Pca21 HfO2(100) on P42/mnm MoO2(001) / r2SCAN+rVV10 (remark: an idealized interface; this method failed its lab check) / high-frequency (clamped-ion) inverse interface capacitance 4.0 m²/F / clamped-ion equivalent oxide thickness change ΔEOT 1.4 angstrom